We ran DFT (r2SCAN) on germanium substituting for arsenic (4-fold site) in SrNiAs2 (strontium nickel arsenide) [No. 15] (1 out of 16) and found that its lattice parameter a is 4.388 angstrom, its lattice parameter b is 16.40 angstrom, its lattice parameter c is 4.434 angstrom, its average distance from the dopant site to its 4 nearest neighbors is 2.437 angstrom and its relative change in volume per atom is -0.160 %.
When aluminum substituting for germanium (10-fold site) in ScFe6Ge4 (scandium iron germanide) [No. 166] (1 out of 16) is calculated with DFT (r2SCAN) (remark: not the ground state), the lattice parameter a is 5.088 angstrom, the lattice parameter c is 20.17 angstrom, the average distance from the dopant site to its 10 nearest neighbors is 2.584 angstrom and the relative change in volume per atom is -0.043 %.